## HfO4Si in I41/amd, Ti–vacancy complex (Ti_Hf–Vac_Si), charge -1, spin 1/2, about C2v symmetry, nucleus: Ti with 6 O at 1.75 to 2.37 Å, part of the defect, 3.43 Å from the atom with the most spin
DD-PBE0 on HSE06 geometries results
remark: transition-metal guests' couplings missed their lab check
⁴⁷Ti isotropic hyperfine coupling constant: 0.01 MHz
A_dip(⁴⁷Ti) (A∥ = A_iso + 2A_dip): -0.08 MHz